First-principles data

LiCuGeS3 (Cmc21) by HSE06 -> calculated least direct gap 0.57 eV
orthorhombic Nb3Na2RbO9 (#26) by HSE06 -> calculated least direct gap 3.66 eV
BaSrAs2 (P-62m) by HSE06 -> calculated least direct gap 1.29 eV
K2O (P-62m) by HSE06 -> calculated least direct gap 3.55 eV